1. LuBrI2 in P21/m, -0.75% (010) biaxial strain: HSE06+D3(BJ) lowest optical phonon at the zone centre (negative if imaginary) 40.83 cm⁻¹
2. YPdZn2Al in Imm2: HSEsol lowest optical phonon at the zone centre (negative if imaginary) 105.0 cm⁻¹
3. RuIr5 in Cmmm, +2% biaxial strain in the (001) plane: r2SCAN lowest optical phonon at the zone centre (negative if imaginary) 103.6 cm⁻¹
4. CdHOBr in P63mc: PET-OMAD-S (machine-learned potential) lowest optical phonon at the zone centre (negative if imaginary) 32.87 cm⁻¹